Simulation summary

We ran r2SCAN+rVV10 on BaLa4S5 (space group C2/m) and found that its K0 is 77 GPa.

We ran r2SCAN on Pt2Y (space group Fd-3m) and found that its K0 is 179 GPa.

We ran r2SCAN on Al2CuTa3C (space group Fd-3m) and found that its K0 is 207 GPa.

We ran r2SCAN on Ni2PtAl (space group P4/mmm) and found that its K0 is 215 GPa.

When Al3Zn5 (space group Cmmm) is calculated with r2SCAN, the K0 is 88 GPa.

When Mn12Dy (space group I-4m2) is calculated with r2SCAN, the K0 is 67 GPa.

We ran r2SCAN+U on Co3(BO3)2 (space group Pnnm) and found that its K0 is 154 GPa.

We ran r2SCAN on InCrTi2 (space group P4/mmm) and found that its K0 is 122 GPa.